Simulation summary

* amorphous In-Zn-O with In:Zn = 1:1, O atom (bonded to 3 In and 1 Zn at 1.97 to 2.50 Å), defect-free, quenched sample 1: r2SCAN with semicore states (remark: such values missed their lab check; a learned potential made the glass) ¹⁷O quadrupolar coupling constant C_Q -2.45 MHz
* low-density non-crystalline InGaZnO4 (mass density 5.53 g/cm³), O atom (bonded to 1 In and 2 Ga; 2.81 Å from the defect) at interstitial H (charge -1; as H on metal; nearest metals Ga at 1.5 Å, Ga at 2.5 Å, Zn at 2.8 Å, Ga at 3.3 Å and Ga at 3.4 Å): HSE06 on r2SCAN geometries (remark: such values missed their lab check; a learned potential made the glass; usually not the lowest form at this charge; includes a lasting rearrangement of the glass) ¹⁷O quadrupolar coupling constant C_Q 5.16 MHz
* amorphous In-Zn-O with In:Zn = 1:3, O atom (bonded to 3 In and 2 Zn; 2.60 Å from the defect) at an O vacancy holding two H (charge 0; as two H on metals; the missing O was bonded to 1 In and 3 Zn; nearest metals Zn at 2.1 Å, Zn at 2.1 Å, Zn at 2.3 Å, In at 2.3 Å and Zn at 3.2 Å): LAK on r2SCAN geometries (remark: such values missed their lab check; a learned potential made the glass) ¹⁷O quadrupolar coupling constant C_Q -1.39 MHz
* amorphous Ga-Zn oxide (Ga:Zn = 1:1), O atom (bonded to 2 Ga and 1 Zn; 3.25 Å from the defect) at interstitial H (charge +1; as a hydroxyl; nearest metals Ga at 2.4 Å, Ga at 2.5 Å, Ga at 2.5 Å, Zn at 2.6 Å and Zn at 2.7 Å): r2SCAN meta-GGA (remark: such values missed their lab check; a learned potential made the glass) ¹⁷O quadrupolar coupling constant C_Q 6.41 MHz, EFG tensor asymmetry 0.44
* amorphous Ga2O3, O atom (bonded to 3 Ga at 1.84 to 1.91 Å), defect-free, quenched sample 3: HSE06 on r2SCAN geometries (remark: such values missed their lab check; a learned potential made the glass) ¹⁷O quadrupolar coupling constant C_Q 6.73 MHz
* amorphous mixed oxide of indium, gallium and zinc in the atomic proportions 1:3:6, O atom (bonded to 1 In, 1 Ga and 1 Zn at 1.83 to 2.18 Å), defect-free, quenched sample 3: HSE06 on r2SCAN geometries (remark: such values missed their lab check; a learned potential made the glass) ¹⁷O quadrupolar coupling constant C_Q 5.45 MHz
* amorphous mixed oxide of indium, gallium and zinc in the atomic proportions 1:4:1, O atom (of a hydroxyl; neighbours Ga at 1.85 Å (which has 4 O), In at 2.22 Å (6 O); H at 0.969 Å; 0.97 Å from the defect) at interstitial H (charge +1; as a hydroxyl; nearest metals Ga at 2.5 Å, In at 2.7 Å, Ga at 2.8 Å, In at 3.1 Å and Ga at 3.2 Å): HSE06 on r2SCAN geometries (remark: such values missed their lab check; a learned potential made the glass; the sign means little, as η is near 1) ¹⁷O quadrupolar coupling constant C_Q 7.28 MHz, EFG tensor asymmetry 0.86
* amorphous mixed oxide of indium, gallium and zinc in the atomic proportions 1:3:2, O atom (bonded to 1 In and 3 Zn; 3.44 Å from the defect) at interstitial H (charge -1; as H on metal; nearest metals Ga at 1.6 Å, Zn at 2.0 Å, Ga at 2.6 Å, Ga at 2.9 Å and Ga at 3.0 Å): LAK on r2SCAN geometries (remark: such values missed their lab check; a learned potential made the glass; usually not the lowest form at this charge) ¹⁷O quadrupolar coupling constant C_Q -2.78 MHz
* amorphous In-Ga-Zn oxide (In:Ga:Zn = 3:1:2), O atom (bonded to 1 In, 2 Ga and 1 Zn; 2.69 Å from the defect) at interstitial H (charge -1; as H on metal; nearest metals Zn at 1.7 Å, In at 1.9 Å, In at 2.8 Å, Zn at 3.0 Å and Zn at 3.2 Å): HSE06 on r2SCAN geometries (remark: such values missed their lab check; a learned potential made the glass; usually not the lowest form at this charge; includes a lasting rearrangement of the glass) ¹⁷O quadrupolar coupling constant C_Q -3.44 MHz
* amorphous In-Zn-O with In:Zn = 5:1, O atom (bonded to 3 In and 1 Zn; 3.29 Å from the defect) at an O vacancy (charge +2; the missing O was bonded to 2 In and 1 Zn; nearest metals In at 1.9 Å, Zn at 2.0 Å, In at 2.2 Å, In at 3.0 Å and In at 3.2 Å): HSE06 on r2SCAN geometries (remark: such values missed their lab check; a learned potential made the glass; the structure isn't a minimum in HSE06) ¹⁷O quadrupolar coupling constant C_Q 2.57 MHz
* amorphous Ga-Zn-O with Ga:Zn = 1:2, O atom (bonded to 1 Ga and 2 Zn; 3.24 Å from the defect) at an O vacancy holding one H (charge +1; as H on metal; the missing O was bonded to 2 Ga and 2 Zn; nearest metals Ga at 1.7 Å, Zn at 2.5 Å, Zn at 2.7 Å, Zn at 3.4 Å and Ga at 3.6 Å): HSE06 on r2SCAN geometries (remark: such values missed their lab check; a learned potential made the glass; includes a lasting rearrangement of the glass) ¹⁷O quadrupolar coupling constant C_Q 2.78 MHz
* amorphous mixed oxide of indium, gallium and zinc in the atomic proportions 1:1:2, O atom (bonded to 2 Ga and 1 Zn; 2.99 Å from the defect) at an O vacancy (charge 0; the missing O was bonded to 1 In and 2 Ga; nearest metals Ga at 1.5 Å, Ga at 1.6 Å, In at 2.3 Å, Zn at 3.1 Å and Ga at 3.4 Å): HSE06 on r2SCAN geometries (remark: such values missed their lab check; a learned potential made the glass) ¹⁷O quadrupolar coupling constant C_Q -4.88 MHz
* amorphous In-Ga-Zn oxide (In:Ga:Zn = 2:1:2), O atom (bonded to 2 In, 1 Ga and 1 Zn; 3.52 Å from the defect) at an O vacancy holding one H (charge +1; as H on metal; the missing O was bonded to 2 In and 2 Zn; nearest metals In at 2.1 Å, In at 2.3 Å, Zn at 2.5 Å, Zn at 3.1 Å and In at 3.7 Å): r2SCAN meta-GGA (remark: such values missed their lab check; a learned potential made the glass) ¹⁷O quadrupolar coupling constant C_Q 0.92 MHz, EFG tensor asymmetry 0.22
* amorphous In-Ga-O with In:Ga = 3:1, O atom (bonded to 3 In; to 4 In without the defect; 3.52 Å from the defect) at interstitial H (charge -1; as H on metal; nearest metals In at 1.9 Å, In at 2.0 Å, Ga at 3.0 Å, In at 3.1 Å and In at 3.4 Å): r2SCAN meta-GGA (remark: such values missed their lab check; a learned potential made the glass; usually not the lowest form at this charge; includes a lasting rearrangement of the glass) ¹⁷O quadrupolar coupling constant C_Q -3.50 MHz, EFG tensor asymmetry 0.77
* amorphous In-Ga-Zn oxide (In:Ga:Zn = 1:2:1), O atom (bonded to 1 In and 2 Ga at 1.86 to 2.22 Å), defect-free, quenched sample 2: HSE06 on r2SCAN geometries (remark: such values missed their lab check; a learned potential made the glass) ¹⁷O quadrupolar coupling constant C_Q 4.92 MHz
* amorphous mixed oxide of indium, gallium and zinc in the atomic proportions 4:1:1, O atom (bonded to 3 In and 1 Zn; 2.82 Å from the defect) at an O vacancy (charge 0; the missing O was bonded to 2 In, 1 Ga and 1 Zn; nearest metals Ga at 1.3 Å, In at 2.0 Å, In at 2.4 Å, Zn at 2.5 Å and In at 3.5 Å): r2SCAN meta-GGA (remark: such values missed their lab check; a learned potential made the glass) ¹⁷O quadrupolar coupling constant C_Q -3.99 MHz, EFG tensor asymmetry 0.79
* amorphous In-Ga-Zn oxide (In:Ga:Zn = 3:1:1), O atom (bonded to 3 In and 1 Ga; 3.30 Å from the defect) at an O vacancy (charge +2; the missing O was bonded to 2 In and 2 Zn; nearest metals In at 2.2 Å, In at 2.3 Å, Zn at 2.4 Å, Zn at 2.8 Å and Zn at 3.0 Å): r2SCAN meta-GGA (remark: such values missed their lab check; a learned potential made the glass; the sign means little, as η is near 1) ¹⁷O quadrupolar coupling constant C_Q -1.51 MHz, EFG tensor asymmetry 0.92
* amorphous In-Ga-Zn oxide (In:Ga:Zn = 4:2:3), O atom (bonded to 3 In; to 4 In without the defect; 2.80 Å from the defect) at an O vacancy (charge +2; the missing O was bonded to 2 In, 1 Ga and 1 Zn; nearest metals Ga at 2.1 Å, In at 2.4 Å, In at 2.5 Å, Zn at 2.7 Å and In at 3.0 Å): LAK on r2SCAN geometries (remark: such values missed their lab check; a learned potential made the glass) ¹⁷O quadrupolar coupling constant C_Q 4.53 MHz
* amorphous mixed oxide of indium, gallium and zinc in the atomic proportions 2:1:1, O atom (bonded to 2 In and 1 Ga; 2.49 Å from the defect) at interstitial H (charge -1; as H on metal; nearest metals Zn at 1.7 Å, Zn at 1.8 Å, In at 2.1 Å, In at 3.1 Å and In at 3.3 Å): HSE06 on r2SCAN geometries (remark: such values missed their lab check; a learned potential made the glass; usually not the lowest form at this charge) ¹⁷O quadrupolar coupling constant C_Q 4.74 MHz
* amorphous In-Ga-Zn oxide (In:Ga:Zn = 1:1:4), O atom (bonded to 1 In, 1 Ga and 2 Zn at 1.90 to 2.26 Å), defect-free, quenched sample 2: r2SCAN with semicore states (remark: such values missed their lab check; a learned potential made the glass) ¹⁷O quadrupolar coupling constant C_Q -3.37 MHz
* amorphous mixed oxide of indium, gallium and zinc in the atomic proportions 2:2:1, O atom (bonded to 2 In, 1 Ga and 1 Zn at 1.88 to 2.36 Å), defect-free, quenched sample 5: LAK on r2SCAN geometries (remark: such values missed their lab check; a learned potential made the glass; the sign means little, as η is near 1) ¹⁷O quadrupolar coupling constant C_Q -2.18 MHz
* amorphous In-Ga-Zn oxide (In:Ga:Zn = 3:2:1), O atom (bonded to 2 In and 1 Ga at 1.83 to 2.11 Å), defect-free, quenched sample 1: LAK on r2SCAN geometries (remark: such values missed their lab check; a learned potential made the glass; the sign means little, as η is near 1) ¹⁷O quadrupolar coupling constant C_Q -3.95 MHz
* amorphous In-Ga-O with In:Ga = 1:2, O atom (bonded to 3 Ga at 1.83 to 2.02 Å), defect-free, quenched sample 2: r2SCAN with semicore states (remark: such values missed their lab check; a learned potential made the glass) ¹⁷O quadrupolar coupling constant C_Q -6.02 MHz
* In2O3 in the amorphous state, O atom (bonded to 4 In; 3.93 Å from the defect) at interstitial H (charge -1; as a hydroxyl; nearest metals In at 2.6 Å, In at 2.7 Å, In at 2.8 Å, In at 2.9 Å and In at 3.0 Å): HSE06 on r2SCAN geometries (remark: such values missed their lab check; a learned potential made the glass; metals trap two of the electrons, and in HSE06 such forms are almost never as stable as charge +1; includes a lasting rearrangement of the glass) ¹⁷O quadrupolar coupling constant C_Q 2.99 MHz
* amorphous mixed oxide of indium, gallium and zinc in the atomic proportions 2:1:3, O atom (bonded to 3 In and 1 Zn; 2.89 Å from the defect) at an O vacancy holding two H (charge 0; as two H on metals; the missing O was bonded to 1 In and 2 Zn; nearest metals Zn at 2.2 Å, In at 2.2 Å, Zn at 2.4 Å, In at 2.9 Å and Zn at 3.2 Å): LAK on r2SCAN geometries (remark: such values missed their lab check; a learned potential made the glass) ¹⁷O quadrupolar coupling constant C_Q 2.79 MHz